Computed values

## Zr$_3$Au$_2$Cd [#123]
hybrid DFT (HSE06) results
theoretical band gap E$_g$: 0.00 eV

## CaLa$_2$SiN [#123]
DFT (PBEsol) results
remark: without LO-TO splitting
top zone-centre optical mode: 355 cm^-1

## MgAlIn2 [I-4m2], +3% biaxial strain in the (001) plane, other dimensions held
DFT (r2SCAN) results
remark: doubtful
E(ε) − E(0): 13.12 meV per atom

## AuPd$_2$In [#123]
DFT (PBEsol) results
directionally averaged resistivity–mean free path product: 25.84 10⁻¹⁶ Ω m²
product of resistivity and electron mean free path in the ab plane: 30.55 10⁻¹⁶ Ω m²
ρλ figure of merit for c-axis transport: 19.75 10⁻¹⁶ Ω m²
Poisson's ratio (Voigt–Reuss–Hill average): 0.333
longitudinal wave velocity of the polycrystalline aggregate: 4.334 km/s
S-wave velocity of the polycrystalline material: 2.171 km/s